Computed values

formula; theory; remark; activation energy for migration of the Zn–vacancy pair on Ru sites along [1-210] [eV]; activation energy for migration of the Zn–vacancy pair on Ru sites along [30-3-2] [eV]
Zn transport along the (10-13)/[1-210] symmetric tilt grain boundary in hexagonal close-packed Ru; RPBE; the same calculation in r2SCAN missed its lab check; 1.24; 2.85